DFT results

With PBEsol, we obtain for double perovskite strontium copper tellurate a net spin moment of 0.10 μB per atom. With HSE06, we obtain for Co3RuAg6Cu6 [Pm, monoclinic] a net spin moment of 0.50 μB per atom. With HSE06, we obtain for Fe5Sn [P-3m1, trigonal] ((0001)-plane biaxial strain: -4.5%) a net spin moment of 2.29 μB per atom. Calculations on VAu2 [Cmcm, orthorhombic] ((001)-plane biaxial strain: -0.5%) with r2SCAN yield a net spin moment of 0.00 μB per atom. Calculations on Co2Pt2Ni3 [R-3m, rhombohedral] (-2.4% axial strain in the [1-100] direction) with PBEsol yield a net spin moment of 0.85 μB per atom. Calculations on Ba3IrO6 [C2/m, monoclinic] with vdW-DF-cx yield a net spin moment of 0.29 μB per atom. With HSE06, we obtain for Mn4FePtCo4 [P4mm, tetragonal] (remark: doubtful: the cell isn't fully relaxed) a net spin moment of 2.56 μB per atom. With PBEsol, we obtain for MnNi5 [P-62m] (-0.75% biaxial strain in the (0001) plane) a net spin moment of 0.94 μB per atom. Calculations on RuCo3NiAg3 [P1, triclinic] (P1-type order, 43% pairs of dissimilar atoms) with LDA yield a net spin moment of 0.73 μB per atom. Calculations on FeNi7 [P-6m2, hexagonal] with r2SCAN yield a net spin moment of 1.02 μB per atom. Calculations on MnBeZn2S4 [I-42m, tetragonal] (same cell size and shape as MgBeZn2S4) with optB86b-vdW yield a net spin moment of 0.62 μB per atom. With PBE+U, we obtain for EuHgSnSe4 [Ama2, orthorhombic] a net spin moment of 1.00 μB per atom.